Simulation summary

amorphous oxide with a metal composition of In:Ga:Zn = 1:3:6, O atom (bonded to 2 Ga and 1 Zn; 2.82 Å from the defect) at interstitial H (charge -1; as a hydroxyl; nearest metals Zn at 2.3 Å, Zn at 2.5 Å, Ga at 2.6 Å, Ga at 2.6 Å and Zn at 2.7 Å) by r2SCAN (remark: such values missed their lab check; a learned potential made the glass; it may ionize in a larger cell; metals trap two of the electrons, and in HSE06 such forms are almost never as stable as charge +1; the sign means little, as η is near 1) → C_Q(¹⁷O) 5.18 MHz, quadrupolar asymmetry parameter ηQ 0.94
amorphous-phase Ga2O3, H atom (neighbours Ga at 1.57 Å (which has 4 O); nearest O at 2.50 and 2.64 Å) at interstitial H (charge -1; as H on metal; nearest metals Ga at 1.6 Å, Ga at 2.5 Å, Ga at 3.0 Å, Ga at 3.2 Å and Ga at 3.3 Å) by HSE06 on r2SCAN geometries (remark: such values missed their lab check, which had only other elements; a learned potential made the glass; usually not the lowest form at this charge; includes a lasting rearrangement of the glass) → C_Q(²H) 0.073 MHz, quadrupolar asymmetry parameter ηQ 0.03
bare α-quartz SiO2(0001), dangling bonds closed as Si–O–Si bridges, etch step (*O)3SiF + HF(g) + NH3(g) → (*O)2SiF2 + *OH + NH3(g) (HF breaking the Si-O back bond, with NH3 as the proton's relay; once the site has reacted with 1 HF), supercell cross-section 1.44 nm² by transition-state theory on HSE06-D3(BJ)//r2SCAN+rVV10 with a ωB97M-V cluster correction (remark: r2SCAN+rVV10 missed its lab check on barriers; the products lie above the transition state) → log10(k/s⁻¹) for barrier crossing from the adsorbed state at 25 °C 6.7, log10(k/s⁻¹) for barrier crossing from the adsorbed state at 250 °C 8.5, log10(k/s⁻¹) for barrier crossing from the adsorbed state at 600 °C 9.5
c-diindium trioxide, H_i–O_i complex, N↑ − N↓ equivalent to 0 μB at q = +1 and 1 μB at q = 0, higher-lying local minimum at q = +1 by DD-r2SCAN (remark: a lower electronic state was found; one charge is never the lowest (negative U); one vibration describes it poorly; the host also self-traps holes; from an extrapolated curve; such barriers missed their lab check, and real ones can be far lower) → activation barrier for capture of a hole at charge 0, Marcus model 0.17 eV
oxygen interstitial near the heterointerface of an amorphous ZrO2 film on amorphous Al2O3, 1.5 Å into the amorphous Al2O3 from interface 1, bonded to 1 Al + 3 Zr at charge +2, bonded to 3 Al + 1 Zr at charge -2, Fermi level at the VBM of amorphous ZrO2, against O2 molecules by HISS (remark: one site in one model; not checked against measurements) → formation energy, charge state 0 0.44 eV
reaction Ru(C2H5)Cp(CO)2* + O* → Ru(C2H4)Cp(CO)2* + OH* on Ru(10-11) by optB88-vdW//rev-vdW-DF2 (remark: the same calculation in rev-vdW-DF2 missed its lab check; the barrier may be far too high, as the path may not begin at the reactant's lowest pose; only an estimate, as no saddle converged; further bonds break past the saddle) → activation barrier from reactants adsorbed at infinite separation 1.24 eV
monoclinic hafnium(IV) oxide, W_Hf–V_O complex, O site in a shell of 4 Hf, mean radius 2.20 Å, charge states +1 and 0 with net moments of 1 μB and 2 μB respectively by HSE06 (remark: the host also self-traps holes; such values missed their lab check) → luminescence band width at 0 K for capture of a hole by the defect with charge 0 0.48 eV
gaseous CoCp(CO)(NCMe), name: (acetonitrile)(carbonyl)(cyclopentadienyl)cobalt by binary-encounter-Bethe (BEB) theory on G0W0 levels//ωB97X-D3(BJ) (remark: not checked against measurements; a ground state's spin is unsure) → electron-impact ionization rate constant (Maxwellian EEDF, Te = 2 eV) 1.9e-15 m³/s, electron-impact ionization rate constant (Maxwellian EEDF, Te = 3 eV) 9.2e-15 m³/s, electron-impact ionization rate constant (Maxwellian EEDF, Te = 5 eV) 4.3e-14 m³/s, electron-impact ionization rate constant (Maxwellian EEDF, Te = 10 eV) 1.9e-13 m³/s
Co(PF3)2* → Co(PF3)* + PF3* on Co/Si-terminated CoSi2(110) by rev-vdW-DF2 (remark: this method puts whole depositions too far uphill) → reaction energy E_rxn, non-interacting separate adsorbates -1.62 eV
reaction Al(N(CH3)2)3* → Al(N(CH3)2)2* + N(CH3)2* on Al-terminated D023-ZrAl3(110) by RPBE//rev-vdW-DF2 (remark: this method puts whole depositions too far uphill) → reaction energy E_rxn, non-interacting separate adsorbates -0.89 eV
amorphous oxide of In and Ga in the atomic ratio 1:5, O atom (bonded to 1 In and 2 Ga at 1.80 to 2.16 Å), undefected host, quenched structure no. 5 by r2SCAN (remark: such values missed their lab check; a learned potential made the glass) → C_Q(¹⁷O) 5.00 MHz, quadrupolar asymmetry parameter ηQ 0.35
amorphous oxide with a metal composition of In:Ga:Zn = 1:4:1, O atom (neighbours Ga at 1.95 Å (which has 5 O), Ga at 1.99 Å (5 O), Ga at 2.01 Å (5 O), Ga at 2.08 Å (6 O)), pristine structure from quench run 2, 1 eV line broadening, absolute energy scale set by the measured peak of ZnO by r2SCAN with half a core hole (remark: not checked against measurements; a learned potential made the glass) → peak absorption cross section at the oxygen K edge (1st peak out of 2) 1.70 Mb, σ_peak (O K-edge, 2nd of 2 peaks) 1.00 Mb